Si$_{2}$H$_{6}$ on ruthenium(0001) with a Me-amd precoverage of 3.1 per nm², 1.59 nm² cell, Me-amd: N,N'-dimethylacetamidinate by optB88-vdW//rev-vdW-DF2 (remark: the same calculation in rev-vdW-DF2 missed its lab check on clean surfaces; an adsorbed state may be short-lived; only a state on top of the layer, and a chemisorbed one may have been missed; it may split as it lands) → energy of adsorption (negative = exothermic) -0.48 eV
Ir(hfac)(CO)2 adsorbed on Ir(111) precovered with 4.3 C2H5 per nm², 1.61 nm² cell, hfac: hexafluoroacetylacetonate by optB88-vdW//rev-vdW-DF2 (remark: the same calculation in rev-vdW-DF2 missed its lab check on clean surfaces) → energy of adsorption (negative = exothermic) -1.85 eV, E$_{ads}$ − E$_{ads}$(clean surface), positive if weaker 1.00 eV
Al(N(CH3)2)2(iPr-amd) adsorbed on Al-terminated NiAl(100), iPr-amd: N,N'-diisopropylacetamidinate by r²SCAN+rVV10//rev-vdW-DF2 (remark: the same calculation in rev-vdW-DF2 missed its lab check) → energy of adsorption (negative = exothermic) -3.28 eV, E$_{form}$ using solid Al and CH$_{4}$, NH$_{3}$ and H$_{2}$ gases as references 6.86 eV
CH$_{3}$OH on (111)-oriented rhodium with a preadsorbed MeCp density of 1.9 × 10¹⁴ cm⁻², supercell area of 1.57 nm² by rev-vdW-DF2 (remark: this method missed its lab check on clean surfaces) → energy of adsorption (negative = exothermic) -0.51 eV